| formula | system | functional | remark | result |
|---|---|---|---|---|
| amorphous InGaZnO4 of low density (4.75 g/cm³) | O atom (bonded to 3 In and 1 Zn; to 1 In, 1 Ga and 1 Zn without the defect; 3.32 Å from the defect) at interstitial H (charge -1; as a hydroxyl; nearest metals Zn at 2.6 Å, Zn at 2.7 Å, In at 3.0 Å, Ga at 3.5 Å and In at 3.8 Å) | HSE06 on r2SCAN geometries | such values missed their lab check; a learned potential made the glass; the structure isn't a minimum in HSE06; metals trap two of the electrons, and in HSE06 such forms are almost never as stable as charge +1; includes a lasting rearrangement of the glass | ¹⁷O NMR quadrupolar coupling parameter C_Q 1.65 MHz |
| splitting of chemisorbed Pt(CH2CHCH) into a platinum adatom and adsorbed CH2CHCH on Pt(111) | - | harmonic transition-state theory on rev-vdW-DF2 | this method missed its lab check on barriers | decadic logarithm of the forward rate coefficient in s⁻¹ at 200 °C 5.9; decadic logarithm of the forward rate coefficient in s⁻¹ at 300 °C 7.1; decadic logarithm of the forward rate coefficient in s⁻¹ at 400 °C 7.9; base-10 logarithm of the per-site reverse rate constant in s⁻¹ at 300 °C and unit coverages 9.2 |
| gas-phase insertion WH2Cp2 + SiF2 → WH(SiHF2)Cp2 | - | ωB97M-V//ωB97X-D3(BJ) | this method missed its lab check on transition metals' reaction enthalpies | enthalpy of reaction at 298 K -181.9 kJ mol⁻¹; ΔGr at 1 bar and 100 °C -117.9 kJ mol⁻¹; ΔGr at 1 bar and 200 °C -100.3 kJ mol⁻¹; ΔGr at 1 bar and 300 °C -82.7 kJ mol⁻¹; ΔGr at 1 bar and 400 °C -65.3 kJ mol⁻¹ |
| Ga-Zn-O in the amorphous phase (Ga:Zn at. ratio 1:5) | Zn atom (neighbours O at 1.94, 1.95 and 2.01 Å; H at 1.61 Å; nearest metal Zn at 2.93 Å; 1.61 Å from the defect) at interstitial H (charge -1; as H on metal; nearest metals Zn at 1.6 Å, Ga at 1.7 Å, Ga at 3.1 Å, Zn at 3.2 Å and Zn at 3.4 Å) | LAK ΔSCF on r2SCAN geometries | not checked against measurements; a learned potential made the glass; usually not the lowest form at this charge; without the cell's charged background, about 0.2 eV higher per unit of positive charge | Zn 2p core-level binding energy shift relative to the Zn average in the defect-free film -0.02 eV |